According to DFT-r2SCAN, tetragonal Ca$_{5}$Ni$_{2}$As in I4/mcm (remark: metallic, and in good metals electrons carry most of the heat) has a K/G of 1.86, a longitudinal sound velocity of 4.65 km/s, a shear sound velocity of 2.60 km/s, an average sound speed v$_{avg}$ of 2.89 km/s, a T$_{Debye}$ of 294 K and a κ$_{ph}$,min of 0.64 W m-1 K-1.